DFT results

RPBE//r2SCAN+rVV10 gives the reaction Si3H8(g) → Si3H7* + H* (dissociative adsorption; Si3H7 goes to the Ge rest atom and H to the Ge adatom) at an adatom and the nearest rest atom (bare Ge and bare Ge) on clean Ge(111)-2×2 with adatoms (1.66 nm² cell) (remark: not checked against measurements) a ΔE_ads before reaction (negative if bound) of 0.28 eV and a reaction energy with the separated reactants as the zero of energy, to the product of -0.08 eV.

optB88-vdW//rev-vdW-DF2 predicts that the reaction Co(iPr-amd)2* → Co(CH3CH(CH3)NC(CH3)NC(CH3)CH3)(iPr-amd)* + H* on Co/Si-terminated CoSi(100) precovered with 3.8 I per nm² (1.56 nm² cell, iPr-amd: N,N'-diisopropylacetamidinate) (remark: the same calculation in rev-vdW-DF2 missed its lab check on clean surfaces' barriers; the program warned about an electronic state; the search may have missed a lower arrangement of the layer; any barrier to entering the layer is left out) has an apparent activation barrier, referenced to the gas-phase reactant of -1.60 eV.